Calculated properties

When gallium diffusing by the vacancy mechanism in cubic ZrN (#225) (substitutional on the N site, paired with V_N) is calculated with DFT-r2SCAN (remark: this method missed its lab check), the activation energy of diffusion at a fixed vacancy concentration is 3.15 eV. When nickel diffusing by the vacancy mechanism in hexagonal NbB2 (#191) (substitutional on the Nb site, paired with V_Nb) is calculated with DFT-r2SCAN (remark: this method missed its lab check; the ideal crystal is unstable in this method), the activation energy of diffusion at a fixed vacancy concentration is 4.75 eV. We ran RPBE on r2SCAN geometries on La migration by the vacancy mechanism in RuSi (Pm-3m) (on Ru's site, paired with a vacancy of Ru) (remark: the same calculation in r2SCAN missed its lab check; an upper bound) and found that its activation energy of diffusion at a fixed vacancy concentration is 2.03 eV. We ran optB86b-vdW on r2SCAN geometries on magnesium diffusing by the vacancy mechanism in trigonal Ta2N (#162) (substitutional on the Ta site, paired with V_Ta) (remark: the same calculation in r2SCAN missed its lab check) and found that its activation energy of diffusion at a fixed vacancy concentration is 3.68 eV. When ruthenium diffusing by the vacancy mechanism in cubic IrAl (#221) (from substitutional Ru on the Al sublattice plus an Al vacancy, the most stable pair having Ru on an Ir site) is calculated with PBEsol on r2SCAN geometries (remark: the same calculation in r2SCAN missed its lab check; an upper bound), the activation energy of diffusion at a fixed vacancy concentration is 2.01 eV. We ran PBEsol on r2SCAN geometries on Ti migration by the vacancy mechanism in OsAl (Pm-3m) (starting from Ti on Os's site and a vacancy of Os, whose lowest pair has Ti moved to Al's site) (remark: the same calculation in r2SCAN missed its lab check; an upper bound) and found that its activation energy of diffusion at a fixed vacancy concentration is 2.75 eV. We ran RPBE on r2SCAN geometries on palladium diffusing by the vacancy mechanism in hexagonal Ti3SiC2 (#194) (substitutional on the Si site, paired with V_Si) (remark: the same calculation in r2SCAN missed its lab check) and found that its activation energy of diffusion at a fixed vacancy concentration is 0.73 eV. We ran optB86b-vdW on r2SCAN geometries on osmium diffusing by the vacancy mechanism in hexagonal TaSi2 (#180) (substitutional on the Ta site, paired with V_Ta) (remark: the same calculation in r2SCAN missed its lab check; an upper bound) and found that its activation energy of diffusion at a fixed vacancy concentration is 5.34 eV. When iridium diffusing by the vacancy mechanism in cubic Ni3Si (#221) (substitutional on the Ni site, paired with V_Ni) is calculated with DFT-r2SCAN (remark: this method missed its lab check), the activation energy of diffusion at a fixed vacancy concentration is 1.27 eV. We ran optB86b-vdW on r2SCAN geometries on sodium diffusing by the vacancy mechanism in cubic PtAl2 (#225) (substitutional on the Al site, paired with V_Al) (remark: the same calculation in r2SCAN missed its lab check) and found that its activation energy of diffusion at a fixed vacancy concentration is 0.59 eV. When calcium diffusing by the vacancy mechanism in hexagonal ZrB2 (#191) (substitutional on the Zr site, paired with V_Zr) is calculated with RPBE on r2SCAN geometries (remark: the same calculation in r2SCAN missed its lab check; may not be converged with the cell's size), the activation energy of diffusion at a fixed vacancy concentration is 5.83 eV. When tantalum diffusing by the vacancy mechanism in hexagonal V2AlC (#194) (substitutional on the Al site, paired with V_Al) is calculated with PBEsol on r2SCAN geometries (remark: the same calculation in r2SCAN missed its lab check), the activation energy of diffusion at a fixed vacancy concentration is 1.19 eV. When zinc diffusing by the vacancy mechanism in cubic RuTi (#221) (substitutional on the Ru site, paired with V_Ru) is calculated with DFT-r2SCAN (remark: this method missed its lab check; an upper bound), the activation energy of diffusion at a fixed vacancy concentration is 4.17 eV. When indium diffusing by the vacancy mechanism in orthorhombic ZrSi2 (#63) (on Si's site, paired with a Si vacancy, axes c < a < b) is calculated with PBEsol on r2SCAN geometries (remark: the same calculation in r2SCAN missed its lab check), the activation energy of diffusion at a fixed vacancy concentration is 1.07 eV. When Re migration by the vacancy mechanism in WC (P-6m2) (on W's site, paired with a vacancy of W) is calculated with DFT-r2SCAN (remark: this method missed its lab check), the activation energy of diffusion at a fixed vacancy concentration is 4.07 eV. We ran DFT-r2SCAN on indium diffusing by the vacancy mechanism in trigonal Nb2N (#162) (substitutional on the Nb site, paired with V_Nb) (remark: this method missed its lab check) and found that its activation energy of diffusion at a fixed vacancy concentration is 2.98 eV. We ran RPBE on r2SCAN geometries on lanthanum diffusing by the vacancy mechanism in cubic TiN (#225) (substitutional on the Ti site, paired with V_Ti) (remark: the same calculation in r2SCAN missed its lab check) and found that its activation energy of diffusion at a fixed vacancy concentration is 2.92 eV.